{"formula": "HgMg2S2Te", "sg": "P3m1, trigonal", "case": "ε = +1% along [0001], all other strain components zero", "xc": "revTPSS", "E_strain [meV/atom]": 0.608, "uniaxial stress σ (positive in tension) [GPa]": 0.740}
{"formula": "CdHg4Se3STe", "sg": "C222_1, orthorhombic", "case": "+2% biaxial strain in (010), no Poisson relaxation", "xc": "PBEsol", "E_strain [meV/atom]": 7.428, "average of the two in-plane principal stresses (tension taken as positive) [GPa]": 1.961}
{"formula": "W4Se5S3", "sg": "Cm", "case": "+0.75% uniaxial strain along [010]", "xc": "rev-vdW-DF2", "E_strain [meV/atom]": 0.626, "uniaxial stress σ (positive in tension) [GPa]": 1.442}
{"formula": "Ca4FeNi2C5", "sg": "C2/m", "case": "+3% biaxial strain in the (001) plane, other dimensions held", "xc": "PBEsol", "remark": "not the ground state; doubtful", "E_strain [meV/atom]": 14.26}
{"formula": "In3Ga2As3Sb2", "sg": "Imm2, orthorhombic", "case": "uniaxial strain ∥ [010]: +3%", "xc": "PBEsol", "E_strain [meV/atom]": 5.513, "uniaxial stress σ (positive in tension) [GPa]": 2.076}
{"formula": "MgAl2O4 spinel", "case": "-0.5% isotropic strain within the (110) plane", "xc": "MACE-MPA-0 (machine-learned potential)", "E_strain [meV/atom]": 0.589, "average of the two in-plane principal stresses (tension taken as positive) [GPa]": -1.954}
{"formula": "PbTi2SnO6", "sg": "Amm2, orthorhombic", "case": "ε = -1.5% along [100], all other strain components zero", "xc": "r²SCAN", "E_strain [meV/atom]": 2.318, "uniaxial stress σ (positive in tension) [GPa]": -3.245}
{"formula": "Cs3Ag2I", "sg": "P4/mmm, tetragonal", "case": "uniaxial strain ∥ [100]: +1.5%", "xc": "r²SCAN", "E_strain [meV/atom]": 0.422, "uniaxial stress σ (positive in tension) [GPa]": 0.223}